Computed values

bare W(110), Mo(CO)6 adsorbed on a full inhibitor layer of aniline (bound by aniline → C6H6N* + ½ H2; 2.0 per nm²), 1.48 nm² cell
functional: r2SCAN+rVV10
shortest O–W distance between the molecule and the surface (O in the molecule, W in the surface): 2.20 angstrom
precursor Mo height above the top non-hydrogen atom of the undisturbed layer: 3.0 angstrom
sum of the Bader net atomic charges over the adsorbed molecule: -0.33 e

amorphous WO₃, OH coverage 4.1 nm⁻² (native WOx model), ethanol adsorbed, lateral cell area: 1.46 nm²
functional: r2SCAN+rVV10
remark: one patch of a glass that a learned potential made
shortest O–W distance between the molecule and the surface (O in the molecule, W in the surface): 2.21 angstrom
shortest H–O distance between the molecule and the surface (H in the molecule, O in the surface): 1.60 angstrom
largest O-H bond stretch on adsorption: 3 %
sum of the Bader net atomic charges over the adsorbed molecule: 0.09 e